First-principles data

compound	system	method	remark	result
SiH(NMe2)3 adsorbed on bare C54-TiSi2(001)	intact molecule, surface coverage 0.64 nm^-2	rev-vdW-DF2	the thin slab distorts; the surface is metastable, as it has a lower form	shortest H-Ti bond length between adsorbate and surface 2.03 angstrom
BMe3 adsorbed on bare anatase TiO2(101)	intact molecule, surface coverage 0.86 nm^-2	r²SCAN+rVV10	-	shortest H-Ti bond length between adsorbate and surface 2.59 angstrom; largest Δr(B–C) upon adsorption 0.010 angstrom